DFT results

Q: What does Stillinger-Weber (force field) give for HgZn4SeTe4 (space group Cm) (+1.5% biaxial strain in the (001) plane)?
A: The lowest optical phonon frequency at Γ (imaginary shown as negative) is 42.29 cm⁻¹.

Q: What does GGA-PBEsol give for tetragonal ZrCu2Ge2 (space group I4/mmm)?
A: The lowest optical phonon frequency at Γ (imaginary shown as negative) is 84.68 cm⁻¹.

Q: What does r²SCAN give for tetragonal Ni2C (space group I4/mcm)?
A: The lowest optical phonon frequency at Γ (imaginary shown as negative) is -151.5 cm⁻¹.

Task: estimate the r²SCAN result for rhombohedral ordered Mg0.25Hg0.75Te (space group R3m).
Answer: lowest optical phonon frequency at Γ (imaginary shown as negative) 17.70 cm⁻¹ and 300 K lattice thermal conductivity (LTC) transverse to the c axis 1.301 W m-1 K-1

Task: estimate the PET-OMat-S (machine-learned potential) result for rhombohedral B7N6As (space group R3m).
Answer: lowest optical phonon frequency at Γ (imaginary shown as negative) 79.83 cm⁻¹

Q: What does SevenNet-0 (machine-learned potential) give for tetragonal Rb2SeO2F4 (space group I4/mmm)?
A: The lowest optical phonon frequency at Γ (imaginary shown as negative) is 49.27 cm⁻¹.

Q: What does GGA-PBEsol give for trigonal InGa3AsSb3 (space group P3m1) (same cell size and shape as InGa3PSb3)?
A: The lowest optical phonon frequency at Γ (imaginary shown as negative) is 27.30 cm⁻¹.

Task: estimate the rev-vdW-DF2 result for ZnCd3Te4 (space group R3m).
Answer: lowest optical phonon frequency at Γ (imaginary shown as negative) -38.78 cm⁻¹